First-principles data

| Compound | Space group | Case | Functional | Remark | Result |
|---|---|---|---|---|---|
| IrSi | Pnma | randomly placed interstitial O atoms, 3.0 per 100 lattice sites | r2SCAN on PBEsol geometries | - | approximate relative contribution of silicon to the PDOS at EF 10 %; approximate relative contribution of iridium to the PDOS at EF 87 %; approximate relative contribution of oxygen to the PDOS at EF 3 % |
| nickel monoaluminide (NiAl) | No. 221 | randomly distributed C interstitials, 6.1 per 100 lattice sites, begun on the site that a DFT search chose | r2SCAN on PBEsol geometries | the interstitials may not be on their most stable site; many interstitials left their starting site; a cell changed shape, which a film might not allow; not fully relaxed | approximate relative contribution of nickel to the PDOS at EF 88 %; approximate relative contribution of aluminum to the PDOS at EF 8 %; approximate relative contribution of carbon to the PDOS at EF 4 % |
| Al3Ta | I4/mmm | randomly placed Ta atoms on Al sites, D022 structure, 6.2 per 100 lattice sites, or 8% of the Al sites | r2SCAN on PBEsol geometries | - | approximate relative contribution of tantalum to the PDOS at EF 90 %; approximate relative contribution of aluminum to the PDOS at EF 10 % |
| IrAl | No. 221 | random substitution of aluminum by copper, 6.1 per 100 lattice sites, or 12% of the Al sites | r2SCAN on PBEsol geometries | - | approximate relative contribution of iridium to the PDOS at EF 84 %; approximate relative contribution of aluminum to the PDOS at EF 1 %; approximate relative contribution of copper to the PDOS at EF 15 % |
| amorphous Ni5Al3 (a-Ni5Al3) | - | melt-quenched | r2SCAN on PBEsol geometries | a learned potential made the glass | rough relative contribution of nickel to the PDOS at the Fermi level 95 %; rough relative contribution of aluminum to the PDOS at the Fermi level 5 % |
| Al2Ca | No. 227 | random distribution of calcium vacancies, 5.9 per 100 lattice sites, or 18% of the Ca sites | r2SCAN on PBEsol geometries | - | approximate relative contribution of calcium to the PDOS at EF 39 %; approximate relative contribution of aluminum to the PDOS at EF 61 % |
| Al2Y | Fd-3m | antisite disorder, long-range order parameter 0.01, where 1 is ordered and 0 random | r2SCAN on PBEsol geometries | the lattice partly rebuilt itself on relaxing; a cell changed shape, which a film might not allow | approximate relative contribution of yttrium to the PDOS at EF 80 %; approximate relative contribution of aluminum to the PDOS at EF 20 % |
| tantalum carbide (TaC) | No. 225 | random substitution of carbon by chlorine, 5.8 per 100 lattice sites, or 12% of the C sites | r2SCAN on PBEsol geometries | - | approximate relative contribution of tantalum to the PDOS at EF 88 %; approximate relative contribution of carbon to the PDOS at EF 11 %; approximate relative contribution of chlorine to the PDOS at EF 1 % |
| iridium (Ir) | No. 225 | randomly distributed H interstitials, 2.9 per 100 lattice sites | r2SCAN on PBEsol geometries | - | approximate relative contribution of iridium to the PDOS at EF 100 %; approximate relative contribution of hydrogen to the PDOS at EF 0.0 % |
| HfAl | Cmcm | antisite disorder, long-range order parameter 0.00, where 1 is ordered and 0 random | r2SCAN on PBEsol geometries | the lattice partly rebuilt itself on relaxing; a cell changed shape, which a film might not allow | approximate relative contribution of hafnium to the PDOS at EF 92 %; approximate relative contribution of aluminum to the PDOS at EF 8 % |
| rhodium aluminide (RhAl) | No. 221 | random substitution of rhodium by chlorine, 2.8 per 100 lattice sites, or 6% of the Rh sites | r2SCAN on PBEsol geometries | many defects may have changed form on relaxing | approximate relative contribution of rhodium to the PDOS at EF 93 %; approximate relative contribution of aluminum to the PDOS at EF 5 %; approximate relative contribution of chlorine to the PDOS at EF 2 % |
| TaN | P-6m2 | randomly placed Cl atoms on N sites, 11.8 per 100 lattice sites, or 24% of the N sites | r2SCAN on PBEsol geometries | the lattice partly rebuilt itself on relaxing; a cell changed shape, which a film might not allow; not fully relaxed | approximate relative contribution of tantalum to the PDOS at EF 92 %; approximate relative contribution of nitrogen to the PDOS at EF 6 %; approximate relative contribution of chlorine to the PDOS at EF 2 % |
| Al | Fm-3m | randomly placed interstitial O atoms, 12.0 per 100 lattice sites | r2SCAN on PBEsol geometries | - | approximate relative contribution of aluminum to the PDOS at EF 90 %; approximate relative contribution of oxygen to the PDOS at EF 10 % |
| tungsten disilicide (WSi2) | No. 139 | random distribution of tungsten vacancies, 3.2 per 100 lattice sites, or 10% of the W sites | r2SCAN on PBEsol geometries | - | approximate relative contribution of tungsten to the PDOS at EF 75 %; approximate relative contribution of silicon to the PDOS at EF 25 % |
| amorphous Rh35Si65 (a-Rh35Si65) | - | melt-quenched | r2SCAN on PBEsol geometries | a learned potential made the glass | rough relative contribution of rhodium to the PDOS at the Fermi level 71 %; rough relative contribution of silicon to the PDOS at the Fermi level 29 % |
| Ni2Al3 | P-3m1 | randomly placed Ni vacancies, 6.0 per 100 lattice sites, or 15% of the Ni sites | r2SCAN on PBEsol geometries | - | approximate relative contribution of aluminum to the PDOS at EF 20 %; approximate relative contribution of nickel to the PDOS at EF 80 % |
| calcium disilicide (CaSi2) | No. 166 | random distribution of calcium vacancies, 6.1 per 100 lattice sites, or 18% of the Ca sites | r2SCAN on PBEsol geometries | - | approximate relative contribution of calcium to the PDOS at EF 32 %; approximate relative contribution of silicon to the PDOS at EF 68 % |
| amorphous Mo72N18O10 (a-Mo72N18O10) | - | melt-quenched | r2SCAN on PBEsol geometries | a learned potential made the glass | rough relative contribution of molybdenum to the PDOS at the Fermi level 96 %; rough relative contribution of nitrogen to the PDOS at the Fermi level 2 %; rough relative contribution of oxygen to the PDOS at the Fermi level 2 % |
| iron disilicide (FeSi2) | No. 123 | random distribution of iron vacancies, 6.2 per 100 lattice sites, or 19% of the Fe sites | r2SCAN on PBEsol geometries | - | approximate relative contribution of iron to the PDOS at EF 85 %; approximate relative contribution of silicon to the PDOS at EF 15 % |
| W | Im-3m | randomly placed interstitial N atoms, 6.0 per 100 lattice sites | r2SCAN on PBEsol geometries | - | approximate relative contribution of tungsten to the PDOS at EF 99 %; approximate relative contribution of nitrogen to the PDOS at EF 1 % |
| hafnium nitride (HfN) | No. 225 | random substitution of nitrogen by oxygen, 5.8 per 100 lattice sites, or 12% of the N sites | r2SCAN on PBEsol geometries | - | approximate relative contribution of hafnium to the PDOS at EF 83 %; approximate relative contribution of nitrogen to the PDOS at EF 15 %; approximate relative contribution of oxygen to the PDOS at EF 2 % |
| nickel disilicide (NiSi2) | No. 225 | random substitution of nickel by silicon, 5.8 per 100 lattice sites, or 17% of the Ni sites | r2SCAN on PBEsol geometries | a cell changed shape, which a film might not allow | approximate relative contribution of nickel to the PDOS at EF 58 %; approximate relative contribution of silicon to the PDOS at EF 42 % |
| Pt2Al3 | No. 164 | chemical (antisite) disorder, long-range order parameter 0.75, where 1 is ordered and 0 random | r2SCAN on PBEsol geometries | - | approximate relative contribution of aluminum to the PDOS at EF 19 %; approximate relative contribution of platinum to the PDOS at EF 81 % |
| titanium nitride (TiN) | No. 225 | random distribution of nitrogen vacancies, 5.8 per 100 lattice sites, or 12% of the N sites | r2SCAN on PBEsol geometries | - | approximate relative contribution of titanium to the PDOS at EF 91 %; approximate relative contribution of nitrogen to the PDOS at EF 9 % |